{"formula": "hexagonal Be3N2", "sg": "P63/mmc", "case": "+1.2% biaxial strain parallel to (0001)", "xc": "PET-OMAD-S (machine-learned potential)", "lowest optical-branch frequency at the BZ center (negative for an imaginary mode) [cm^-1]": 213.5}
{"formula": "cubic Ca3GeO5", "sg": "P-43m", "xc": "SevenNet-l3i5 (machine-learned potential)", "lowest optical-branch frequency at the BZ center (negative for an imaginary mode) [cm^-1]": 125.6}
{"formula": "tetragonal GaIn4As4Sb", "sg": "I-4m2", "case": "-0.75% biaxial strain parallel to (001)", "xc": "r2SCAN", "lowest optical-branch frequency at the BZ center (negative for an imaginary mode) [cm^-1]": 36.27}
{"formula": "rhombohedral In4P3Sb", "sg": "R3m", "case": "in the In4As3Sb lattice", "xc": "PET-MAD-S 1.6 (machine-learned potential)", "lowest optical-branch frequency at the BZ center (negative for an imaginary mode) [cm^-1]": 38.54}
{"formula": "Ta3Ru4Cu", "sg": "Pmmm", "xc": "PBEsol", "lowest optical-branch frequency at the BZ center (negative for an imaginary mode) [cm^-1]": 77.31}
{"formula": "rhombohedral GaIn3S3Se3", "sg": "R3", "case": "-2% biaxial strain parallel to (0001)", "xc": "r2SCAN", "lowest optical-branch frequency at the BZ center (negative for an imaginary mode) [cm^-1]": 51.12}
{"formula": "tetragonal In2Mg6Ba", "sg": "P4/mmm", "xc": "PET-OMat-S (machine-learned potential)", "lowest optical-branch frequency at the BZ center (negative for an imaginary mode) [cm^-1]": 60.95}
{"formula": "Ti4MoWAl6", "sg": "C2/m", "case": "+0.8% uniaxial strain along [010]", "xc": "r2SCAN", "lowest optical-branch frequency at the BZ center (negative for an imaginary mode) [cm^-1]": 121.5}
{"formula": "K2NaTlI4", "sg": "P2/m", "xc": "PBEsol", "lowest optical-branch frequency at the BZ center (negative for an imaginary mode) [cm^-1]": 25.22, "one-third of the trace of the high-frequency dielectric tensor": 3.688, "static refractive index n(0) averaged over directions": 1.921}
{"formula": "Pt3Pb", "sg": "Pm-3m", "case": "on the lattice of Pt3Al", "xc": "HSE06", "lowest optical-branch frequency at the BZ center (negative for an imaginary mode) [cm^-1]": 129.2}
{"formula": "L10 IrV", "sg": "P4/mmm", "case": "+1% biaxial strain parallel to (100)", "xc": "PBEsol", "lowest optical-branch frequency at the BZ center (negative for an imaginary mode) [cm^-1]": 173.0}
{"formula": "tetragonal Al2GaZr", "sg": "I4/mmm", "case": "at 10 gigapascals", "xc": "r2SCAN", "remark": "doubtful", "lowest optical-branch frequency at the BZ center (negative for an imaginary mode) [cm^-1]": 85.80}
{"formula": "orthorhombic Ga3In2P2As3", "sg": "Imm2", "xc": "r2SCAN", "lowest optical-branch frequency at the BZ center (negative for an imaginary mode) [cm^-1]": 51.49}
{"formula": "tetragonal Mn3VNb2", "sg": "P4/mmm", "xc": "MACE-MPA-0 (machine-learned potential)", "lowest optical-branch frequency at the BZ center (negative for an imaginary mode) [cm^-1]": 93.76}
{"formula": "monoclinic Zn4Mg2S2TeSe3", "sg": "C2", "xc": "PBEsol", "lowest optical-branch frequency at the BZ center (negative for an imaginary mode) [cm^-1]": 57.52, "one-third of the trace of the high-frequency dielectric tensor": 6.377, "static refractive index n(0) averaged over directions": 2.525}
{"formula": "monoclinic SrAsPN4", "sg": "Cc", "case": "in the CaAsPN4 lattice", "xc": "PBEsol", "lowest optical-branch frequency at the BZ center (negative for an imaginary mode) [cm^-1]": 117.3, "one-third of the trace of the high-frequency dielectric tensor": 4.946, "static refractive index n(0) averaged over directions": 2.224}
{"formula": "monoclinic GaInB2P3Sb", "sg": "Cm", "case": "in the InGaB2As3Sb lattice", "xc": "PBEsol", "lowest optical-branch frequency at the BZ center (negative for an imaginary mode) [cm^-1]": 52.22}
{"formula": "tetragonal AlBaSr2", "sg": "P4mm", "xc": "SevenNet-0 (machine-learned potential)", "lowest optical-branch frequency at the BZ center (negative for an imaginary mode) [cm^-1]": 40.97}
{"formula": "tetragonal AlRhMo2", "sg": "P4/mmm", "xc": "PBEsol", "lowest optical-branch frequency at the BZ center (negative for an imaginary mode) [cm^-1]": 112.1}
{"formula": "rhombohedral CaBaF2", "sg": "R-3m", "xc": "SevenNet-l3i5+D3(BJ) (machine-learned potential)", "lowest optical-branch frequency at the BZ center (negative for an imaginary mode) [cm^-1]": 89.35}
{"formula": "Na2SrPbCl6", "sg": "R3", "xc": "PBEsol", "lowest optical-branch frequency at the BZ center (negative for an imaginary mode) [cm^-1]": 60.25, "one-third of the trace of the high-frequency dielectric tensor": 3.062, "static refractive index n(0) averaged over directions": 1.750, "optical birefringence (extraordinary minus ordinary)": -0.012}
{"formula": "TiS2", "sg": "P42/mnm", "case": "at 4 GPa", "xc": "r2SCAN", "lowest optical-branch frequency at the BZ center (negative for an imaginary mode) [cm^-1]": 18.43}
{"formula": "tetragonal Ca5OSe4", "sg": "I-4m2", "case": "in the Cd5OSe4 lattice", "xc": "PBEsol", "lowest optical-branch frequency at the BZ center (negative for an imaginary mode) [cm^-1]": -44.17}
{"formula": "Ni3Sn", "sg": "P63/mmc", "xc": "LDA", "lowest optical-branch frequency at the BZ center (negative for an imaginary mode) [cm^-1]": 103.0}